Calculated properties

Q: What does B3LYP-D4/C-PCM with no outer waters give for the aqueous [Au(C3H3O4)(H2O)3]²⁺ ion (square planar, singlet, ligand bound by 1 carboxyl O, protonated at carboxyl O; ligand, in any protonation state: malonate)?
A: The bond length from Au to the ligand's carboxyl O is 1.963 Å, the shortest bond length from Au to water is 2.008 Å and the longest bond length from Au to water is 2.051 Å.

Task: estimate the B3LYP-D4/C-PCM with no outer waters result for the monoanion [Au(C2O4)2]⁻ in water solution (square planar, singlet, ligand bound by 4 carboxyl O; ligand, in any protonation state: oxalate).
Answer: bond length from Au to the ligand's carboxyl O 2.008 Å